rhombohedral LaAlO3, H–H defect pair (H_i–H_i), charge +2, Ci symmetry; HSE06 at r2SCAN's lattice; length of the 2nd shortest H–O bond at the defect center: 0.974 Å; hydrogen–acceptor distance d(H···O) for the other of the defect's two H atoms and the nearest acceptor it points towards: 1.832 Å; d_min(H–O) at the defect: 0.974 Å; d(H···O) to the closest acceptor faced by one of the two H atoms in the defect: 1.829 Å